Computed values

An F atom (bonded to Si; one of 2 alike) of intact adsorbed SiF4 on fluorinated monoclinic HfO2(001), with 7.6 bridging F per nm² (coverage 0.95 per nm²) was studied in r2SCAN+rVV10 (remark: one of several forms of this termination; the surface is metastable, as it has a lower form; at best metastable, as a reacted form is lower), where its F-Si bond distance equals 1.57 Å and its height along the surface normal, measured from the adsorbate-free slab's topmost heavy atom equals 2.1 Å. The etch step *AsH + HBr(g) → Br (on 1 In) + *AsH-H (HBr splitting its H-Br bond; once the site has reacted with 1 HBr) on bare In0.5Ga0.5As(110) (1.46 nm² cell) was studied in r2SCAN+rVV10 (remark: the alloy is an ordered stand-in; charges from the smooth valence density), where its net charge of the gas-derived atoms at the transition state from Bader analysis equals -0.34 e and its total Bader charge of the gas-derived atoms in the adsorbed product state equals -0.75 e.